Computed values

r2SCAN meta-GGA gives hole self-trapping in monoclinic KGeH3 (germylpotassium) (P21/m) a trapping energy of 0.57 eV, a level above valence band of 1.80 eV, a distortion energy of 1.23 eV and a hopping barrier of 0.19 eV.

r2SCAN meta-GGA gives a small electron polaron in triclinic ordered Ge0.3125Si0.6875 (P1) (remark: no self-trapped carrier was found) a trapping energy of 0.00 eV.

HSE06 hybrid DFT gives a Li_Sr center in orthorhombic Sr2SnS4 (Ama2) (Wyckoff 4b, (x, y, z) = (0.25, 0.19, 0.46)) a transition level above valence band (+1/-1) of 0.91 eV and a transition level below conduction band (+1/-1) of 2.70 eV.

r2SCAN meta-GGA gives cubic Ca6RuO8 (210) (Fm-3m) (O-terminated, with Ca2RuO2 beneath and, on the other side, O-terminated, with Ca4O2 beneath) a mean surface energy of 1.27 J/m² and a mean tensile surface stress averaged over directions of 0.2 N/m.